DFT results

rev-vdW-DF2 predicts that a single Sn adatom on Si(111), with one H on each top Si atom (unreacted with the surface) (remark: the same calculation in r2SCAN+rVV10 missed its lab check; the program warned about an electronic state) has an adatom adsorption energy vs. free atom, sign chosen so that positive means bound of 0.79 eV. r2SCAN+rVV10 gives a single Sb adatom on α-cristobalite SiO2(101) with 4.9 F per nm² (adsorption only, no surface reaction) (remark: this method missed its lab check) an adatom adsorption energy vs. free atom, sign chosen so that positive means bound of 0.17 eV. DFT (PBEsol) predicts that an individual Mo adatom on the TiN(111) slab whose next-layer N sites are saturated with adsorbed NH (adsorption only, no surface reaction) (remark: the same calculation in r2SCAN+rVV10 missed its lab check; rests on an intact structure that is metastable against reacting with the surface; an idealized termination) has an adatom adsorption energy vs. free atom, sign chosen so that positive means bound of 4.16 eV.